Calculated properties

* NbNaOCl4 (C2, #5): r²SCAN+D3(BJ) (remark: doubtful) electron effective mass m* 1.53 m0
* Hf2SnVO8 (Cmm2): WC (remark: doubtful: it includes the strain energy of another functional's geometry) ΔE_f -2.80 eV/atom